compound  symmetry  case  functional  remark  result
hydroxylated bixbyite In2O3(111), with 3.4 bridging OH per nm²  -  surface In atom (bonded to 5 O, and to O of the adsorbate; 1.7 Å below the adsorbate-free surface's top heavy atom; one of 2 alike) beside reacted acetic acid (split into C2H3O2 (on In) and H (on O)), coverage 0.56 per nm²  r2SCAN on r2SCAN+rVV10 geometries  other products may be lower  Bader charge of In (ground state) 1.94 e; Bader charge of In (with the core hole, counting its charge) 2.37 e; range of the initial-state In 3d5/2 shifts over the like atoms (highest less lowest) 0.29 eV
molybdenum mononitride  Pnma, no. 62  In-for-N substitution (In_{N})  r2SCAN  -  Bader charge of In -0.13 e; magnetic moment of In 0 μB; relaxation volume 17.9 Å³; shortest In-Mo distance 2.45 Å; shortest In-N distance 2.82 Å
Ti2AlN (titanium aluminum nitride)  P63/mmc, no. 194  In-for-Ti substitution (In_{Ti})  r2SCAN  -  Bader charge of In -0.32 e; magnetic moment of In 0 μB; relaxation volume 7.0 Å³; shortest In-N distance 2.51 Å; shortest In-Al distance 2.69 Å; shortest In-Ti distance 3.02 Å